When CdO4Zn3 (space group Cm) is calculated with PBE, the conduction-band effective mass is 0.08 mₑ.